Calculations on P63mc BeO(11-20) on P-3m1 MgAl2C2(10-11) with r²SCAN+rVV10 yield a work of separation per unit area of 1.19 J m⁻², a d_min (film–substrate) of 1.81 angstrom and an interfacial dipole energy of 0.243 eV. Calculations on Fm-3m BaS(100) on Fm-3m Mg2Si(110) with r²SCAN+rVV10 yield a work of separation per unit area of 0.554 J m⁻², a d_min (film–substrate) of 2.55 angstrom and an interfacial dipole energy of -1.60 eV. Calculations on Ru(0001) bonded to C-ended WC(0001) with r²SCAN+rVV10 yield an interface separation energy of 6.41 J m⁻², a work of adhesion (capped at twice the metal surface energy) of 6.41 J m⁻², a contact angle of 12.6 ° and a metal–substrate distance of 1.48 angstrom. Calculations on InPS₄(100)/TiO₂(100) [P4₂/mnm] with r²SCAN+rVV10 yield a work of separation per unit area of 0.380 J m⁻², a d_min (film–substrate) of 2.14 angstrom and an interfacial dipole energy of -0.306 eV. With r²SCAN+rVV10, we obtain for Fm-3m KCl(100) on P4/nmm AcOBr(001) a work of separation per unit area of 0.274 J m⁻², a d_min (film–substrate) of 3.14 angstrom and an interfacial dipole energy of -0.869 eV. With r²SCAN+rVV10, we obtain for Ag(100)/BeO(112̄0), lattice match 2 (remark: this method failed a lab check: work of separation) a work of separation per unit area of 0.498 J m⁻². Calculations on Fm-3m PbS(100) on Pmmm KAuO2(010) with r²SCAN+rVV10 yield a work of separation per unit area of 0.301 J m⁻², a d_min (film–substrate) of 3.29 angstrom and an interfacial dipole energy of 1.08 eV. Calculations on Fd-3m YPt2(110) on F-43m AlSb(110) with r²SCAN+rVV10 (remark: this method failed a lab check: work of separation) yield a work of separation per unit area of 2.19 J m⁻². Calculations on Nb(100)/ZrN(100) with r²SCAN+rVV10 yield a work of separation per unit area of 4.57 J m⁻², a d_min (film–substrate) of 2.19 angstrom and a contact potential difference Φ(Nb) − Φ(ZrN) of 1.63 eV. With r²SCAN+rVV10, we obtain for P-3m1 MgBr2(0001) on R-3m Bi2Se3(0001) a work of separation per unit area of 0.194 J m⁻², a d_min (film–substrate) of 3.56 angstrom and an interfacial dipole energy of -0.0729 eV. Calculations on Pnma GeS(100) on P42/n Ag4SiO4(101) with r²SCAN+rVV10 yield a work of separation per unit area of 0.969 J m⁻², a d_min (film–substrate) of 1.91 angstrom and an interfacial dipole energy of -0.120 eV. With r²SCAN+rVV10, we obtain for Au(111)/NbP(101), lattice match 3 a work of separation per unit area of 2.51 J m⁻², a d_min (film–substrate) of 2.40 angstrom and a contact potential difference Φ(Au) − Φ(NbP) of 0.790 eV. With r²SCAN+rVV10, we obtain for I-42m Zr3GeO8(101) on P21/c Ag2SiS3(001) a work of separation per unit area of 0.992 J m⁻², a d_min (film–substrate) of 2.19 angstrom and an interfacial dipole energy of -0.978 eV. Calculations on MgI₂(0001)/hexagonal MoTe₂(0001) with r²SCAN+rVV10 yield a work of separation per unit area of 0.222 J m⁻², a d_min (film–substrate) of 3.99 angstrom and an interfacial dipole energy of -0.135 eV. With r²SCAN+rVV10, we obtain for RbSmO₂(101̄4)/cubic GaN(110) a work of separation per unit area of 0.923 J m⁻², a d_min (film–substrate) of 1.87 angstrom and an interfacial dipole energy of -2.24 eV. Calculations on R-3c AlF3(10-14) on I4/mmm Na2HgO2(110) with r²SCAN+rVV10 yield a work of separation per unit area of 0.776 J m⁻², a d_min (film–substrate) of 1.90 angstrom and an interfacial dipole energy of 3.76 eV. Calculations on LiI(100)/RuSe₂(100) with r²SCAN+rVV10 yield a work of separation per unit area of 0.767 J m⁻², a d_min (film–substrate) of 2.54 angstrom and an interfacial dipole energy of -1.22 eV. Calculations on Lu₂Ti₂O₇(110)/monoclinic HfO₂(101̄) with r²SCAN+rVV10 yield a work of separation per unit area of 1.64 J m⁻², a d_min (film–substrate) of 1.86 angstrom and an interfacial dipole energy of -1.20 eV. With r²SCAN+rVV10, we obtain for YOF(0001)/ZrSe₂(0001) a work of separation per unit area of 0.345 J m⁻², a d_min (film–substrate) of 3.28 angstrom and an interfacial dipole energy of 0.333 eV. Calculations on Fm-3m NaI(100) on P63/m PrBr3(11-20) with r²SCAN+rVV10 yield a work of separation per unit area of 0.127 J m⁻², a d_min (film–substrate) of 3.25 angstrom and an interfacial dipole energy of 0.151 eV. With r²SCAN+rVV10, we obtain for NbAs₂(201̄)/LiH(100) (remark: this method failed a lab check: work of separation) a work of separation per unit area of 0.518 J m⁻². With r²SCAN+rVV10, we obtain for MgBe₂N₂(101̄1)/ZnSe(100) a work of separation per unit area of 0.656 J m⁻², a d_min (film–substrate) of 2.13 angstrom and an interfacial dipole energy of -1.35 eV. With r²SCAN+rVV10, we obtain for CaF₂(110)/Ge₂ON₂(110), lattice match 2 a work of separation per unit area of 1.07 J m⁻², a d_min (film–substrate) of 1.87 angstrom and an interfacial dipole energy of -2.46 eV. With r²SCAN+rVV10, we obtain for Pt(111)/NbB₂(0001), lattice match 2 a work of separation per unit area of 5.89 J m⁻², a d_min (film–substrate) of 2.50 angstrom and a contact potential difference Φ(Pt) − Φ(NbB₂) of 1.25 eV.